According to r2SCAN+rVV10, ZnAu2Cl4 in P42/nnm has a ΔH$_f$ of -0.70 eV/atom.
According to r2SCAN+rVV10, Li2SeCl6 in C2 has a crystal density of 2.53 g/cm^3 and a cohesive energy per atom of 2.73 eV/atom.
According to PBEsol, AlZnLi$_4$ in P3m1 has an electron-phonon resistivity at 300 K along the direction of highest conductivity of 12.64 uOhm cm, a ratio of the resistivity along the least conductive direction to that along the most conductive of 1.44, a phonon-limited electrical resistivity at 77 K from the Ziman formula of 1.84 uOhm cm, a phonon-limited TCR at 300 K of 0.39 % per K, an electron mean free time in the Drude model at 300 K of 10.2 fs and a Drude plasma frequency ω$_p$ from PBEsol of 5.83 eV.
According to r2SCAN, SnInNi$_3$S$_2$ in R-3m (remark: the magnetic order is undecided) has a largest local moment of 0.08 μB, a μ_0M_s of 0.03 T, an abs((N_↑ − N_↓)/(N_↑ + N_↓)) at E$_F$ of 8 % and an energy gain of the FM state over the most stable alternative spin configuration of 0.0 meV per magnetic atom.
At the linear response in r2SCAN level, Al$_2$Ba$_2$GeSi in P-6m2 shows an electron-phonon mass enhancement parameter λ at the r2SCAN level of 1.45.
According to the Wannier-Mott model (on r2SCAN's masses and permittivity), CdOHF in P2$_1$2$_1$2$_1$ has an exciton Bohr radius (Wannier-Mott model) of 4.3 Å and a Wannier–Mott exciton Rydberg energy Ry* of 0.573 eV.
At the r2SCAN+rVV10 level, Nb$_2$CSb$_2$ in P-3m1 shows a crystal density of 7.57 g/cm^3, an energy relative to competing phases of 78 meV per atom, a cohesive energy per atom of 5.77 eV/atom and a density of states at the Fermi level of 0.43 per eV per atom.
According to r2SCAN, Pd$_3$MgH in Pm-3m has a minimum over directions of the r2SCAN phonon-limited resistivity ρ at 300 K of 29.09 uOhm cm, a ratio of the largest to the smallest principal resistivity calculated with r2SCAN of 1, a phonon-limited resistivity at 77 K from the Ziman formula (r2SCAN) of 2.81 uOhm cm, a phonon-limited (1/ρ)(dρ/dT) at T = 300 K from r2SCAN of 0.451 % per K, a Drude momentum relaxation time at T = 300 K calculated with r²SCAN of 5.9 fs and a plasma energy ħω_p (r2SCAN) of 5.32 eV.